Formula & Symmetry & System & Functional & Result \\
\hline
Rh₂PtAl & I4̄m2 & lead incorporated on the aluminum sublattice (PbAl), 1/8 substitution & r²SCAN & near-Fermi-level density of states (DOS, window half-width ≈ 0.4 eV) 0.979 states/eV per atom \\
BaCu₂Si & C2/m & - & SevenNet-l3i5 (machine-learned potential) & Voigt–Reuss–Hill shear modulus 22.84 GPa; Young's modulus E in the Hill approximation 60.70 GPa; elastic stiffness c11 131.5 GPa; elastic stiffness c12 48.43 GPa; elastic stiffness c13 30.47 GPa; elastic stiffness c33 75.97 GPa \\
Hf₄S₄Te₃Se & - & 2D sheet & PET-MAD-S 1.6 (machine-learned potential) & ΔEf -1.47 eV/atom \\
In₃GaAs₃Sb & Pmm2 & - & LDA & calculated gap between the highest occupied and lowest unoccupied levels 0.000 eV \\